NiPdCo3 in R3m, No. 160
functional: PET-OMat-S (machine-learned potential)
formation enthalpy: 0.07 eV per atom

Nb2Pt9Au in P4/mmm, neutral Au-on-Nb antisite, 24-atom cell, from the pure elements
functional: PBEsol
energy of formation: 3.23 eV

Sn3SiO8 in P2/m, No. 10
functional: rigid-ion Morse (force field)
V/N: 11.0 Å^3/atom

AlBaSiF in P4/nmm, No. 129
functional: r2SCAN
cell parameter a: 4.210 Å
cell parameter along the c axis: 9.844 Å

Cs2TeCl4I2 in I4/mmm, No. 139, neutral vacancy on the chlorine sublattice, 36-atom cell, from the pure elements
functional: LDA
remark: doubtful: it includes the strain energy of another functional's geometry
energy of formation: 2.26 eV

PtCu3Au2La2 in Cm, No. 8
functional: PET-MAD-S 1.6 (machine-learned potential)
K_0: 87 GPa

RuWTi2 in P4/mmm, No. 123
functional: MACE-MPA-0 (machine-learned potential)
formation enthalpy: -0.37 eV per atom

Mg2CdZnTe4 in R3m
functional: PBEsol
formation enthalpy: -0.59 eV per atom

Pd3NiY4Si2 in Cm, No. 8
functional: PET-OMat-S (machine-learned potential)
K_0: 102 GPa

SnTeS4 in Pmn21, Bi substituting for Te, 1 in 4
functional: optB86b-vdW
remark: doubtful
net magnetic moment of the simulation cell (spin only): 0.480 μ_B
largest local magnetic moment (spin contribution): 0.047 μ_B

B1 zinc(II) selenide
functional: r²SCAN+SOC
mean density of states in a window of roughly ±0.4 eV centred on E_F: 0.310 states/eV per atom

Sc4As3S in Cmmm, No. 65, vanadium-on-scandium substitution (next to 4 As and 2 S), 1 in 16
functional: HSE06
net magnetic moment of the simulation cell (spin only): 2.565 μ_B
largest local magnetic moment (spin contribution): 2.593 μ_B

W3S4Te2 in Cm, No. 8
functional: r²SCAN+D3(BJ)
cell parameter a: 13.32 Å
lattice parameter b: 3.288 Å
cell parameter along the c axis: 10.11 Å
mass density: 8.422 g/cm^3
mean distance to the closest neighbouring atom: 2.472 Å
lattice angle β of the conventional cell: 123.6 degrees

PdCrAs in Pnma, No. 62, (001) surface plane, 15.1 Å film
functional: PBEsol
mean distance to the closest neighbouring atom: 2.459 Å
distance between the top and bottom atomic planes of the slab: 13.37 Å
min. internuclear distance: 2.404 Å

RhCoCa3O6 in R-3c, No. 167, neutral vacancy on the cobalt sublattice, 44-atom cell, from the pure elements
functional: r²SCAN+rVV10
remark: doubtful: it includes the strain energy of another functional's geometry
energy of formation: 2.13 eV

Sn3GeSi6 in Cm, No. 8, neutral vacancy on the silicon sublattice (site 4 of 6), 30-atom cell
functional: r2SCAN
average outward relaxation of the first-neighbor shell around the defect: -0.342 Å
maximum host-atom displacement Δr_max: 0.434 Å

Ag5Al2 in I4/mmm, (110) surface, 8.7 Å film
functional: PET-MAD-S 1.6 (machine-learned potential)
surface formation energy: 1.01 J m-2

theta-CuAl2, cadmium-on-copper substitution, 25% Cd
functional: LDA (VWN)
mean density of states in a window of roughly ±0.4 eV centred on E_F: 0.310 states/eV per atom

Sn3CuRh4La2 in P-4m2, No. 115, neutral vacancy on the lanthanum sublattice, 30-atom cell
functional: optB88-vdW
mean density of states in a window of roughly ±0.4 eV centred on E_F: 0.570 states/eV per atom

TaNbC in P3m1, (11-20) surface, 7.8 Å film
functional: PBEsol
E_vac − E_F: 3.57 eV

Zr4N, (110) film, about 11 Å thick
functional: HSEsol
calculated electronic band gap: 0.00 eV

Zr3NbSi4C8 in Pm, neutral Si vacancy (site 4 of 4), 32-atom cell, from the pure elements
functional: PBEsol
energy of formation: 3.61 eV

Ta2Ba2O7 in C2/m, No. 12, (110) surface plane, 18.6 Å film
functional: r2SCAN
calculated electronic band gap: 4.46 eV

Ir2Cr in P-62m, No. 189
functional: r²SCAN+rVV10
mean density of states in a window of roughly ±0.4 eV centred on E_F: 0.897 states/eV per atom

Al2Si2O7 in P21/c, (010) surface, 14.0 Å film
functional: PBEsol
electron affinity χ: 3.66 eV

Pd2IrMg6 in P-3m1, No. 164
functional: SevenNet-l3i5 (machine-learned potential)
Hill shear modulus: 11.95 GPa
Hill-averaged Young's modulus: 34.00 GPa
elastic constant C11: 118.6 GPa
elastic constant C12: 69.94 GPa
elastic constant C13: 41.90 GPa
elastic constant C33: 123.2 GPa

AlInSe2 in P-1, No. 2, (100) surface plane, 14.8 Å film
functional: HSE06
electron affinity χ: 3.67 eV

ZnCu6Pt in P4/mmm, No. 123, neutral platinum antisite on the copper site (site 1 of 2), 32-atom cell
functional: r2SCAN
mean density of states in a window of roughly ±0.4 eV centred on E_F: 0.288 states/eV per atom

Ga4Al3Sb7 in R3, neutral Sb vacancy (next to 3 Al and 1 Ga), 28-atom cell, from the pure elements
functional: r²SCAN+rVV10
remark: doubtful: it includes the strain energy of another functional's geometry
energy of formation: 3.86 eV

ZnCoHfSc in P4mm, No. 99
functional: HSE06
remark: doubtful: the cell isn't fully relaxed
mean density of states in a window of roughly ±0.4 eV centred on E_F: 0.457 states/eV per atom
degree of spin polarisation around E_F: 16.12 %
largest local magnetic moment (spin contribution): 1.771 μ_B

In5NiY3, (10-10) surface slab, about 13 Å thick (on the ordered crystal's own axes), with Ga for the outermost In
functional: r2SCAN
calculated electronic band gap: 0.00 eV

Ta3B4 in Immm, No. 71, bromine-on-boron substitution (3-fold site), 1 in 20
functional: HSE06
remark: doubtful: it includes the strain energy of another functional's geometry
energy of substitution: 11.59 eV